Computed values

With hybrid DFT (HSE06), we obtain for Mn_In in InP (lowest-energy configuration for each charge state) an isotropic principal value of the elastic dipole (positive if it expands the crystal) (charge -1, Fermi level at the valence band top) of -2.5 eV.